Crystal & Symmetry & Theory & Result \\
\hline
BaCuBiAs & P4/nmm & r²SCAN+rVV10 & barium 5p occupation number per atom 6.0; band center ε_5p − EF of occupied Ba states -13.44 eV; copper 3d occupation number per atom 9.7; band center ε_3d − EF of occupied Cu states -2.91 eV; bismuth 6s occupation number per atom 1.8; band center ε_6s − EF of occupied Bi states -10.62 eV \\
SrSnSe2F & P4/nmm & DFT (r2SCAN) & bare intraband plasma frequency ħω_p 3.80 eV; unscreened plasma energy (minimum over polarisation directions) 0.08 eV; lowest bulk plasmon energy 3.23 eV; onset of interband transitions 1.08 eV; transparency window width above the plasmon energy 0.00 eV; solar absorptivity of the opaque material 64 % \\